an O vacancy near the interface of orthorhombic HfO2(100) on amorphous SiO2, 4.5 Å into the orthorhombic HfO2 from interface 2, at a site bonded to 3 Hf; HSE (remark: one site in one model; a metastable level; this method missed its lab check); vertical 0 → -1 transition level above the valence band maximum of orthorhombic HfO2: 6.15 eV; E_relax after vertical transition (0 → -1): 0.81 eV; vertical -1 → 0 transition level above the valence band maximum of orthorhombic HfO2: 4.42 eV; E_relax after vertical transition (-1 → 0): 0.92 eV; ΔQ between the relaxed geometries of charge states 0 and -1: 3.0 amu^½ Å